Calculated properties

## VFe4As4 (C2/m)
PBEsol results
volume: 13.9 Å³ per atom

## CsPd₂P₂ (#63)
r2SCAN results
heat of formation: -0.61 eV/atom

## Fe(BF₄)F (#85)
r2SCAN+U results
volume: 11.5 Å³ per atom

## Ba₂Ca₂Sb₂O (#139)
r2SCAN+rVV10 results
volumetric mass density: 4.85 g cm⁻³
energy relative to the most stable decomposition products: -51 meV atom⁻¹
E_coh per atom: 4.39 eV/atom

## LaNi₄B (#191)
PBE results
shear modulus of elasticity: 66.7 GPa
Young modulus: 173 GPa

## ErTmN₂ (#166)
HSE06 results
remark: 4f levels left out
calculated direct gap Eg^dir: 1.45 eV

## HfTi₈C (#160)
r2SCAN results
volume: 16.6 Å³ per atom

## Sc₂MnCo₂Ni (#12)
r2SCAN results
largest atomic magnetic moment: 3.12 μB
μ_0M_s: 0.66 T
abs(P(EF)): 37 %
magnetic energy difference ΔE = E_other − EFM (lowest-energy other order): 57 meV per magnetic atom